Simulation summary

| formula | space group | case | theory | remark | substitution energy [eV] |
|---|---|---|---|---|---|
| rock-salt SrO | Fm-3m | Ce substituting for Sr, 1 in 16 | r²SCAN | doubtful: it includes the strain energy of another functional's geometry | 0.74 |
| AgAlS2 | P3m1 | point defect Li_Ag, 1 in every 9 substituted | LDA | doubtful: it includes the strain energy of another functional's geometry | -2.28 |
| ordered Mg0.5Cd0.25Hg0.25Te | I-4 | point defect As_Te, 1 in every 16 substituted | r²SCAN | - | 1.76 |
| antiperovskite Fe3ZnC | - | point defect Au_Zn, 1 in every 8 substituted | PBEsol | - | 0.72 |
| La3NTe3 | C2/m | point defect P_N, 1 in every 4 substituted | MACE-MPA-0 (machine-learned potential) | - | 2.05 |
| ordered Mg0.5Hg0.5O | R-3m | point defect In_Mg, 1 in every 13 substituted | MACE-MPA-0 (machine-learned potential) | - | 1.63 |
| PtAg4 | R-3m | Au substituting for Ag (next to 12 Ag), 1 in 28 | LDA | doubtful: it includes the strain energy of another functional's geometry | -0.16 |
| Zr2Ti3Ni2 | C2/m | Ag substituting for Ni, 1 in 8 | r²SCAN | - | 1.51 |
| Bi2WO6 | Aea2 | point defect Mo_W, 1 in every 4 substituted | r2SCAN+rVV10 | - | 0.92 |
| ilmenite-type ZnSnO3 | R-3 | point defect Rh_Zn, 1 in every 8 substituted | PBEsol | doubtful: a missing or small moment may come from starting with too little spin, or none | 3.07 |
| Na2BiSbO4 | C2 | F substituting for O (3-fold site), 1 in 16 | PBEsol | - | -0.55 |
| cubic CaSiO3 perovskite | - | point defect Hf_Ca, 1 in every 8 substituted | r2SCAN+D3(BJ) | doubtful: the cell's symmetry or starting geometry may have kept it from a lower structure | 6.58 |
| ordered In0.5Al0.5As | Amm2 | point defect Sn_In (8-fold site), 1 in every 12 substituted | WC | doubtful: it includes the strain energy of another functional's geometry | 0.04 |
| ordered Sn0.375Si0.625 | I-42m | point defect In_Sn (site 2 of 2), 1 in every 15 substituted | PBEsol | doubtful | 0.40 |
| TiMoMn4 | F-43m | Cu substituting for Mn, 1 in 16 | LDA | doubtful: it includes the strain energy of another functional's geometry | 0.61 |
| TiMo3S7Se | Pm | As substituting for S (site 6 of 7), 1 in 28 | vdW-DF2 | doubtful: it includes the strain energy of another functional's geometry | 2.24 |
| rhombohedral LaAlO3 | R-3c | point defect W_La, 1 in every 8 substituted | optB86b-vdW | doubtful: it includes the strain energy of another functional's geometry | 9.60 |
| Rb2VF2Cl4 | C2/m | point defect O_Cl (site 1 of 2), 1 in every 16 substituted | PBEsol | - | -0.84 |
| TaW3Mo4 | Pmmm | point defect Re_W (site 2 of 2), 1 in every 12 substituted | HSE06 | - | -0.07 |
| pyrite-type PdN2 | Pa-3 | Ru substituting for Pd, 1 in 16 | r²SCAN | doubtful | 0.47 |
| SnBiSe | P3m1 | point defect Pb_Bi (next to 3 Bi and 3 Se), 1 in every 8 substituted | r²SCAN | doubtful: it includes the strain energy of another functional's geometry | 0.09 |
| stibnite Sb2S3 | Pnma | point defect Br_S (3-fold site), 1 in every 24 substituted | r2SCAN+D3(BJ) | - | 0.29 |
| tetragonal GeO2 | - | point defect Pt_Ge, 1 in every 8 substituted | HSE06 | - | 3.61 |
| TiRh5 | Cmmm | Zr substituting for Ti, 1 in 6 | HSE06 | - | -0.08 |